Task: estimate the HSE06 result for S1 Se5 Zn6 in P31m, trigonal (remark: doubtful: it includes the strain energy of another functional's geometry).
Answer: ZnS–ZnSe mixing energy (P63mc endmembers as reference) 3.275 meV/atom